| crystal | symmetry | method | energy of mixing from YSc3N4 and YIn3N4 in the P-43m structure [meV/atom] |
|---|---|---|---|
| tetragonal InSc₂YN₄ | P4̄2m, #111 | rSCAN | -2.371 |